Simulation summary

Au2SnO4 (Pc) by r2SCAN+rVV10 -> density 10.00 g/cm³, energy above competing phases 90 meV/atom, cohesive energy 4.04 eV/atom
BiIr2O7 (Imma) by r2SCAN+rVV10 -> density 9.29 g/cm³, energy above competing phases 61 meV/atom, cohesive energy 4.67 eV/atom, states at Fermi level 0.24 per eV per atom
Sr3YFeN4 (P2_1/c) by r²SCAN -> density 4.99 g/cm³, energy above competing phases 80 meV/atom, cohesive energy 4.68 eV/atom
Cs3AgI2 (P-3m1) by r²SCAN -> density 4.40 g/cm³, energy above competing phases 50 meV/atom, cohesive energy 2.38 eV/atom